Simulation summary

| Formula | Symmetry | Case | Functional | Remark | Result |
|---|---|---|---|---|---|
| PdPt3S8 | R-3m | - | rev-vdW-DF2 | - | volume 19.8 Å³ per atom |
| CuRh2Ge | Fm-3m | - | PBEsol+SOC | - | calculated energy band gap 0.00 eV |
| SnIn3Ag2 | C2/m | - | DFT-PBEsol | - | volume 22.0 Å³ per atom |
| Sr4PBiS | I4mm | - | hybrid DFT (HSE06) | - | cell length a 5.426 Å; unit-cell edge length c 16.78 Å; mass density 4.185 g/cm^3; average nearest-neighbor distance ⟨dNN⟩ 2.929 Å; d_min(S–first shell) 2.720 Å; maximum first-shell S–neighbour separation r_max 3.108 Å |
| PdCo7 | Imm2 | - | DFT-PBEsol | - | enthalpy of formation 0.05 eV atom⁻¹ |
| PdSi | C2/m | on the lattice of NiSi | DFT (r2SCAN) | - | density of electronic states g(E) within roughly 0.2 eV on either side of the Fermi level 0.220 states/eV per atom; arithmetic mean of the Voigt and Reuss shear moduli 79.98 GPa; Hill Young's modulus EH 226.7 GPa; Poisson's ratio (Voigt–Reuss–Hill average) 0.417; aggregate compressional wave velocity VP 7.721 km s⁻¹; transverse acoustic velocity vT in polycrystalline form 2.913 km s⁻¹ |
| GaCuBeTe3 | Cc | - | DFT-PBEsol | - | enthalpy of formation -0.26 eV atom⁻¹ |
| Al4GaInSe6 | Cm | - | BLYP+D3 | - | effective mass of electrons 0.33 m_e |
| Ti3Si4C7 | R3m | biaxially strained by +0.8% in the (0001) plane | hybrid DFT (HSE06) | - | calculated energy band gap 1.55 eV |
| SnFe3Te2 | P63/mmc | - | HSE03 | - | maximum site-projected spin moment 3.208 μ_B |
| Al5Co4W | P4/mmm | - | DFT (r2SCAN) | doubtful: the cells may be in different spin or electronic states, so their differences needn't come from the stated change | density of electronic states g(E) within roughly 0.2 eV on either side of the Fermi level 0.333 states/eV per atom |
| Ru4NiPt3Al8 | I4/mmm | - | r²SCAN-L | - | calculated energy band gap 0.00 eV |
| TaCrMo2N4 | P-3m1 | - | hybrid DFT (HSE06) | - | calculated energy band gap 0.00 eV |
| Al4Co3Ni | P4/mmm | - | DFT (r2SCAN) | - | volume 11.4 Å³ per atom |
| Ni2Mn2PtFe2 | C2/m | - | MACE-MPA-0 (machine-learned potential) | - | enthalpy of formation -0.08 eV atom⁻¹ |
| La4InGaN2 | P-6m2 | - | MACE-MPA-0 (machine-learned potential) | - | lowest optical-branch frequency at the BZ center (negative for an imaginary mode) 29.98 cm^-1 |